| formula | system | functional | remark | perpendicular height above the outermost heavy atom of the adsorbate-free substrate [Å] |
|---|---|---|---|---|
| hydroxylated anatase TiO2(001) slab with 4.7 terminally bound OH per nm² of surface | Cl atom (in ClMoO2; bonded to Mo) of the adsorbed product of the step O-H* + MoO2Cl2 → O-MoO2Cl* + HCl, adsorbed at a surface density of 0.78 × 10¹⁴ per cm² | r2SCAN+rVV10 | the real surface's full reconstruction is left out; the product may have lower forms | 2.4 |
| clean (111) surface of copper | C atom (bonded to O and Ru, and to Cu of the surface; one of 2 alike) of intact adsorbed tricarbonyl(1,3-cyclohexadiene)ruthenium, adsorbed at a surface density of 1.14 × 10¹⁴ per cm² | r2SCAN+rVV10 | partly dissociated, with a bond stretched by over 18%; at best metastable, as a reacted form is lower | 2.3 |
| pristine (10-10)-oriented slab of wurtzite-phase ZnO | Cl atom (in Cl3Si; bonded to Si, and to Zn of the surface; Cl-Si 2.10 Å, Cl-surface Zn 2.56 Å) of the adsorbed product of the step Si2Cl6 → SiCl3* + SiCl3* (SiCl3 = trichlorosilyl), adsorbed at a surface density of 0.75 × 10¹⁴ per cm² | r2SCAN+rVV10 | the product may have lower forms | 2.0 |
| clean β-Si3N4(0001) surface | C atom (bonded to 2 F and 2 C; C-F 1.31 to 1.42 Å, C-C 1.57 Å) of intact adsorbed octafluorocyclobutane, adsorbed at a surface density of 0.67 × 10¹⁴ per cm² | r2SCAN+rVV10 | the surface is metastable, as it has a lower form; at best metastable, as a reacted form is lower | 2.2 |
| fully NH-covered TiN(111), with NH on the N sites that continue the bulk lattice | C atom (bonded to 3 F and C; C-F 1.34 to 1.37 Å, C-C 1.49 Å) of intact adsorbed hexafluoroacetylacetone (enol), adsorbed at a surface density of 1.08 × 10¹⁴ per cm² | r2SCAN+rVV10 | an idealized termination; a bond of the surface opens | 3.6 |
| amorphous Al2O3 bearing 7.2 OH groups per square nanometer | C atom (bonded to N and 3 C; C-N 1.44 Å, C-C 1.53 to 1.54 Å) of intact adsorbed Mo(NtBu)2(NMe2)2, adsorbed at a surface density of 0.45 × 10¹⁴ per cm² | r2SCAN+rVV10 | one small patch, and a learned potential made the glass; the surface is metastable, as it has a lower form; at best metastable, as a reacted form is lower; a bond of the surface opens | 3.8 |
| bare cubic TaN(100), distorted | F atom (bonded to C; F-C 1.42 Å; one of 3 alike) of intact adsorbed hexafluorobutadiene, coverage 0.65 per nm² | r2SCAN+rVV10 | the thin slab distorts; the surface is metastable, as it has a lower form; at best metastable, as a reacted form is lower | 1.9 |
| uncovered (100) face of Si0.5Ge0.5, reconstructed into asymmetric dimers with primitive (2×2) periodicity | F atom (in F5W; bonded to W; F-W 1.86 Å) of reacted WF6 (split into F5W (on Ge and Si) and F (on Si)), adsorbed at a surface density of 0.82 × 10¹⁴ per cm² | r2SCAN+rVV10 | one random arrangement of the alloy; other products may be lower | 3.0 |
| α-cristobalite SiO2(101) with 4.9 Q³ silanols/nm² | W atom (in Cl2H2O2W; bonded to 2 O and 2 Cl, and to 2 O of the surface) of the adsorbed product of the step O-WCl3(OH)* + H2O → O-WCl2(OH)2* + HCl (earlier: WCl5 binds at O-H and loses Cl as HCl, then H2O replaces the grafted group's Cl with OH, releasing HCl), adsorbed at a surface density of 0.61 × 10¹⁴ per cm² | r2SCAN+rVV10 | the product may have lower forms | 1.2 |
| bare (-111) surface of monoclinic HfO2 | I atom (bonded to Hf, and to Hf of the surface; I-Hf 2.93 Å, I-surface Hf 3.18 Å) of intact adsorbed HfI4, adsorbed at a surface density of 0.76 × 10¹⁴ per cm² | r2SCAN+rVV10 | - | 2.1 |
| bare Si(111), with adatoms and rest atoms (2×2) | Cl atom (bonded to Hf; Cl-Hf 2.30 Å) of intact adsorbed HfCl4, coverage 0.65 per nm² | r2SCAN+rVV10 | the real surface's full reconstruction is left out; partly dissociated, with a bond stretched by over 18%; at best metastable, as a reacted form is lower | 2.8 |
| bare Ru(0001) | C atom (bonded to 4 C; C-C 1.52 to 1.54 Å) of intact adsorbed 2,2,6,6-tetramethyl-3,5-heptanedione (enol), coverage 0.63 per nm² | r2SCAN+rVV10 | - | 3.1 |